Computed values

With r²SCAN, we obtain for ruthenium substituted for titanium at the (113) twin boundary in C54-structured TiSi2 (on the Ti site 0.5 Å from the boundary plane, 1 solute atom per 0.72 nm², a < b < c setting) (remark: not checked against measurements) a segregation energy relative to a substitutional site in bulk TiSi2 (negative = favorable segregation) of 0.09 eV.